harmonic transition-state theory on rev-vdW-DF2 run on the reaction Si2H6* → SiH3SiH2* + H* on Ru(0001) precovered with 11.8 O per nm², 1.02 nm² cell (remark: this method missed its lab check on clean surfaces' barriers; any barrier to entering the layer is left out) finished: log10 of the probability of reaction per impinging gas molecule at 300 °C, provided the layer does not block it = -0.1
harmonic transition-state theory on rev-vdW-DF2 run on the reaction MoO2Br2* → MoO2Br* + Br* on Mo(110) precovered with 10.7 Si per nm², 1.12 nm² cell (remark: this method missed its lab check on clean surfaces' barriers; no saddle, as the path falls straight to the products; may be too fast, as any rise to the separated fragments isn't counted) finished: log10 γ at 300 °C, γ = reaction probability per gas-surface collision = 0.0
harmonic transition-state theory on optB88-vdW//rev-vdW-DF2 run on reaction Rh(C2H4)2(Cp)* → Rh(C2H4)(Cp)* + C2H4* on Rh(111) precovered with 1.9 (Cp) per nm², simulation cell of 1.57 nm² in the surface plane (remark: the same calculation in rev-vdW-DF2 missed its lab check on clean surfaces' barriers; any barrier to entering the layer is left out; only an estimate, as no saddle converged; may be too fast, as any rise to the separated fragments isn't counted) finished: log10 of the probability of reaction per impinging gas molecule at 300 °C, provided the layer does not block it = -1.8